DFT results

According to LDA, ordered In0.5Ga0.5Se0.5Te0.5 (P-3m1) has a V/N of 29.0 Å3/atom.

According to PBE, AsCs3I9Sb (P3m1) (remark: doubtful) has a directionally averaged hole effective mass (harmonic mean) of 1.415 m_e.

At the PBE level, N2TaZr (P-3m1) shows a near-Fermi-level density of states (DOS, window half-width ≈ 0.2 eV) of 0.401 states/eV per atom and a mean carrier speed at the Fermi energy of 4.974 10⁵ m/s.

According to PBEsol, AlSr5Zn4 (P4/mmm) (remark: without LO-TO splitting) has an ω_max(Γ) of 195 1/cm.

According to PBE, CsK3Cl4 (Pm-3m) (-0.8% biaxial strain in the (001) plane) (remark: without LO-TO splitting) has an ω_max(Γ) of 165 1/cm.

According to GW (G0W0 from PBE), aluminium nitride (+1.2% (0001) biaxial strain) has a calculated Eg^dir of 5.688 eV. In experiments on unstrained AlN (wurtzite, P63mc), the band gap is 6.02 eV (298 K).

At the PBE level, ordered InAs0.5Sb0.5 (P3m1) shows a volumetric mass density of 5.358 g cm⁻³, an avg. NN distance rNN of 2.734 Å, a lattice parameter a of 4.525 Å, a lattice parameter c of 7.450 Å and a ⟨d⟩ from the In site to its 4 NNs of 2.780 Å.

At the LDA level, a nanosheet of ordered Zr0.5Hf0.5PCl (remark: doubtful) shows a valence band maximum below the vacuum level of 6.86 eV.

At the LDA level, HfWMo2N4 (P2/m) (at 8 GPa) shows a near-Fermi-level density of states (DOS, window half-width ≈ 0.2 eV) of 0.434 states/eV per atom.

According to PBE, Co3Fe2Ni3 (Pmmm) (+4.5% (001) biaxial strain) has a near-Fermi-level density of states (DOS, window half-width ≈ 0.2 eV) of 0.864 states/eV per atom, a spin polarization around the Fermi energy of -63.86 %, a largest local spin magnetic moment μ_spin of 2.791 μB, an E(ε) − E(0) of 30.02 meV/atom and an average in-plane stress (σxx + σyy)/2 (tensile > 0) of 8.530 GPa.

At the PBEsol level, CuO2Zn (P4/nmm) shows a volumetric mass density of 5.311 g cm⁻³, an avg. NN distance rNN of 1.961 Å, a lattice parameter a of 3.865 Å, a lattice parameter c of 6.739 Å and a ⟨d⟩ from the Cu site to its 4 NNs of 1.943 Å.

According to r2SCAN+D3(BJ), AlB3N4 (Imm2) (at 1.5 GPa) has a lattice parameter a of 2.626 Å, a unit-cell parameter b of 12.87 Å, a lattice parameter c of 4.683 Å, a volumetric mass density of 2.424 g cm⁻³, an avg. NN distance rNN of 1.492 Å and a minimum distance from N to its nearest neighbors of 1.360 Å.